Computed values

Crystal, System, Theory, Remark, Net s spin on the atom (in its PAW sphere) [electrons], Net p spin on the atom (in its PAW sphere) [electrons]
amorphous InGaZnO4 quenched at 3 K/ps, "O atom (neighbours Ga at 1.84 Å (which has 4 O), Zn at 1.94 Å (4 O), In at 2.09 Å (5 O); 2.54 Å from the defect) at interstitial H (charge 0; as H on metal; nearest metals Zn at 1.8 Å, Ga at 2.7 Å, Zn at 2.8 Å, Ga at 3.1 Å and Ga at 3.2 Å)", r²SCAN, a learned potential made the glass; this form is never the stable one in HSE06, 0.005, 0.044